{"formula": "reaction Ru(acac)3* + O* → Ru(acac)2* + CH3C(O)2CHC(CH3)O* on Ru(10-15)", "case": "acac: acetylacetonate", "xc": "RPBE//rev-vdW-DF2", "remark": "this method puts whole depositions too far uphill", "ΔEr (each adsorbed species calculated separately) [eV]": -0.12}
{"formula": "hydroxylated α-quartz SiO2(0001) with 9.7 geminal silanols per nm²", "case": "etch step (*O)2Si(OH)2 + SF4(g) → (*O)2SiF(OH) + SF3(OH)(g) (SF4 replacing OH), periodic surface cell, 1.44 nm² in area", "xc": "transition-state theory on r²SCAN+rVV10", "remark": "this method missed its lab check on barriers", "lg(r/s⁻¹) per free surface site at 25 °C, starting from the gas at a pressure of 1 Torr": -10.7, "lg(r/s⁻¹) per free surface site at 250 °C, starting from the gas at a pressure of 1 Torr": -6.0, "lg(r/s⁻¹) per free surface site at 600 °C, starting from the gas at a pressure of 1 Torr": -3.3, "log10(k/s⁻¹) from the adsorbed state at 25 °C": -4.5, "log10(k/s⁻¹) from the adsorbed state at 250 °C": 2.1, "log10(k/s⁻¹) from the adsorbed state at 600 °C": 5.6}
{"formula": "gaseous GeMe3(StBu)", "case": "name: (tert-butanethiolato)trimethylgermane", "xc": "ωB97M-V//ωB97X-D3(BJ)", "S 3p component of the MO emptied upon vertical ionization [%]": 86, "C 2p component of the MO emptied upon vertical ionization [%]": 9, "hole-orbital RMS radius (vertical ionisation) [angstrom]": 1.7}
{"formula": "gas-phase reaction Se(SiH3)2 → Se(SiH3) + SiH3", "xc": "a collision-limit estimate on ωB97M-V//PBE0-D3(BJ)", "remark": "not checked against measurements", "maximum possible log10 k∞ at 200 °C, k∞ in s⁻¹": -17.2, "maximum possible log10 k∞ at 300 °C, k∞ in s⁻¹": -11.0, "maximum possible log10 k∞ at 400 °C, k∞ in s⁻¹": -6.7}
{"formula": "cubic hafnium monocarbide (HfC)", "sg": "No. 225", "case": "vacancy-mediated migration of copper, replacing carbon, with a carbon-site vacancy as its partner", "xc": "RPBE on r²SCAN geometries", "remark": "the same calculation in r2SCAN missed its lab check", "extrinsic diffusion activation energy (fixed vacancy concentration) [eV]": 3.08}
{"formula": "the reaction HCl* → Cl* + H* on Rh(111) precovered with 4.0 Cl per nm²", "case": "1.01 nm² cell", "xc": "harmonic transition-state theory on RPBE//rev-vdW-DF2", "remark": "any barrier to entering the layer is left out; the saddle is mainly another motion than the bond's breaking", "log10(sr) at 300 °C, with sr the reactive sticking coefficient without blocking by the layer": -4.7}
{"formula": "neutral V atom interacting with a neutral Fe atom in vacuum", "case": "most stable electronic state found, E = 0 for the dissociated atoms", "xc": "scalar-relativistic ωB97M-V", "remark": "not checked against measurements", "interatomic potential energy U(r) at r = 0.5 Å [eV]": 1061.9, "interatomic potential energy U(r) at r = 0.6 Å [eV]": 530.9, "interatomic potential energy U(r) at r = 0.7 Å [eV]": 279.0, "interatomic potential energy U(r) at r = 0.8 Å [eV]": 154.3, "interatomic potential energy U(r) at r = 0.9 Å [eV]": 88.00, "interatomic potential energy U(r) at r = 1 Å [eV]": 49.99}
{"formula": "gas-phase reaction GaH2(SiMe3) → GaH + SiHMe3", "xc": "r²SCAN-D4//PBE0-D3(BJ)", "remark": "not checked against measurements", "ΔH‡_298K for a single step [kJ mol⁻¹]": 126.3}
{"formula": "gas-phase reaction W(OMe)6 → WH(OMe)5 + HCHO", "xc": "transition-state theory on ωB97M(2)//PBE0-D3(BJ)", "remark": "not checked against measurements", "log10 k∞ (s⁻¹) at 200 °C": -13.1, "log10 k∞ (s⁻¹) at 300 °C": -8.4, "log10 k∞ (s⁻¹) at 400 °C": -5.2}
{"formula": "gas-phase diatomic RhF dissociating to Rh + F", "xc": "r²SCAN-D4//ωB97X-D3(BJ)", "remark": "not checked against measurements; an electronic state is unsure; a ground state's spin is unsure; an atom's spin-orbit lowering may be too small", "bond dissociation energy D_0 [eV]": 4.03}
{"formula": "SiF2N(CH3)2 on the Si-terminated PtSi(011) surface (axes b < a < c)", "xc": "rev-vdW-DF2", "net Bader charge of the adsorbate [e]": 0.01, "change in work function due to adsorption of one adsorbate per 1.58 nm² [eV]": -0.49, "highest harmonic vibrational frequency of the adsorbate [cm⁻¹]": 3048}
{"formula": "neutral Fe atom interacting with a neutral Se atom in vacuum", "case": "most stable electronic state found, E = 0 for the dissociated atoms", "xc": "scalar-relativistic ωB97M-V", "remark": "not checked against measurements", "interatomic potential energy U(r) at r = 1.2 Å [eV]": 39.57, "interatomic potential energy U(r) at r = 1.3 Å [eV]": 24.20, "interatomic potential energy U(r) at r = 1.4 Å [eV]": 14.26, "interatomic potential energy U(r) at r = 1.5 Å [eV]": 7.905, "interatomic potential energy U(r) at r = 1.6 Å [eV]": 3.381, "interatomic potential energy U(r) at r = 1.8 Å [eV]": -0.957}
{"formula": "antiparallel bilayer of WSi2N4 on MoSi2N4 midway between AbBcBbA BaAcAaB and AbBcBbA CbBaBbC stacking", "case": "stacking listed bottom to top, anions in uppercase, layers strained to a common in-plane lattice constant", "xc": "rev-vdW-DF2", "remark": "not checked against measurements", "dipole potential step (upper vacuum relative to lower vacuum) [mV]": 1.1}
{"formula": "clean C54-TiSi2(001) surface", "case": "tricarbonyl(trimethylenemethane)ruthenium adsorbed on a full inhibitor layer of acetic acid (bound by AcOH → C2H3O2* + H*; 3.2 per nm²), less one molecule per cell,, 1.57 nm² of surface per supercell", "xc": "r²SCAN+rVV10", "remark": "the slab has a lower form", "shortest adsorbate–surface O–Ti distance (O of the adsorbate, Ti of the surface) [angstrom]": 2.25, "Ru height of the precursor above the pristine layer's top heavy atom [angstrom]": 0.9, "Bader charge of the adsorbate [e]": -0.08}
{"formula": "a-Ga-Zn-O (cation ratio Ga:Zn = 1:2)", "case": "O atom (bonded to 1 Ga and 2 Zn; 1.97 Å from the defect) at interstitial H (charge +1; as a hydroxyl; nearest metals Zn at 2.3 Å, Zn at 2.4 Å, Ga at 2.5 Å, Zn at 2.5 Å and Zn at 2.6 Å)", "xc": "LAK on r²SCAN geometries", "remark": "such values missed their lab check; a learned potential made the glass", "electric quadrupole coupling constant C_Q of the O-17 nucleus [MHz]": 4.52}
{"formula": "the transition state of the gas-phase abstraction WCl6 + H → WCl5 + HCl", "case": "doublet path", "xc": "ωB97X-D3(BJ)", "imaginary frequency magnitude [cm⁻¹]": 563, "sum of Hirshfeld charges on the atoms of the first reactant [e]": -0.03, "fragment spin population of reactant 1": 0.23}
{"formula": "tetragonal copper dialuminide (CuAl2)", "sg": "No. 140", "case": "unsupported (101) film with a thickness of 1.87 nm, made, 30 atomic layers thick, Al surface and Cu subsurface layers on each side, 0.34 Å apart before relaxation", "xc": "r²SCAN", "remark": "this method missed its lab check on elements' work functions", "Φ [eV]": 4.61}
{"formula": "hydroxylated monoclinic ZrO2(-111) with 4.5 bridging OH/nm²", "case": "reaction O-H* + MoO2Cl2 → O-MoO2Cl* + HCl (first ligand exchange), slab model with a 1.33 nm² lateral cell", "xc": "r²SCAN+rVV10", "Bader partial charge of the reacting hydrogen atom at the transition state [e]": 0.59, "Bader partial charge of the reacting molybdenum atom at the transition state [e]": 2.67, "Bader partial charge of the reacting chlorine atom at the transition state [e]": -0.69}
{"formula": "single Mo adatom on the Cu(100) surface whose outermost layer is one-quarter Ga", "xc": "r²SCAN+rVV10", "remark": "this method missed its lab check on metal adatoms; the adatom is metastable, as it's lower once it enters or rearranges the surface; the added element's arrangement is assumed", "energy of adsorption from the free atom (negative for stable adsorption) [eV]": -2.631}
{"formula": "single Ir atom on free-standing graphene with a six-atom vacancy (one ring removed) whose 6 edge atoms are each terminated by one H", "xc": "RPBE on r²SCAN+rVV10 geometries", "remark": "not checked against measurements; a trap on the path costs more to leave; leaving the opening costs more", "penetration barrier through the sheet from the landing site [eV]": 0.41}
{"formula": "neutral Ne atom interacting with a neutral Zr atom in vacuum", "case": "most stable electronic state found within the spin-unrestricted approach", "xc": "scalar-relativistic r²SCAN", "net number of unpaired electrons at 0.5 Å": 0.00, "net number of unpaired electrons at 0.6 Å": 0.00, "net number of unpaired electrons at 0.7 Å": 2, "net number of unpaired electrons at 0.8 Å": 2, "net number of unpaired electrons at 0.9 Å": 2, "net number of unpaired electrons at 1 Å": 2}
{"formula": "gaseous SiCpMe2", "case": "name: (cyclopentadienyl)dimethylsilicon", "xc": "ωB97M-V//ωB97X-D3(BJ)", "Si 3p component of the MO emptied upon vertical ionization [%]": 62, "C 2p component of the MO emptied upon vertical ionization [%]": 16, "Si 3s component of the MO emptied upon vertical ionization [%]": 11, "H 1s component of the MO emptied upon vertical ionization [%]": 7, "hole-orbital RMS radius (vertical ionisation) [angstrom]": 1.9}
{"formula": "a-In-Ga-O (cation ratio In:Ga = 1:5)", "case": "In atom (bonded to 5 O; 3.04 Å from the defect) at an O vacancy holding one H (charge +1; as H on metal; the missing O was bonded to 3 Ga; nearest metals Ga at 1.9 Å, Ga at 2.1 Å, Ga at 2.3 Å, In at 3.0 Å and Ga at 3.4 Å)", "xc": "LAK on r²SCAN geometries", "remark": "such values missed their lab check, which had only other elements; a learned potential made the glass", "C_Q (e²qQ/h) of ¹¹⁵In [MHz]": -172}
{"formula": "gaseous IrCl3(OH)⁺", "case": "cation of: trichloro(hydroxo)iridium", "xc": "ωB97M-V//ωB97X-D3(BJ)", "ground-state multiplicity": 1}